Calculated properties

ZrBaAs2O8 in P-3m1, trigonal by DFT-HSE06 (remark: without LO-TO splitting) -> highest-frequency Γ mode without LO–TO splitting 1014 cm⁻¹
AgBa2N in R3m, rhombohedral by DFT-PBEsol (remark: without LO-TO splitting) -> highest-frequency Γ mode without LO–TO splitting 339 cm⁻¹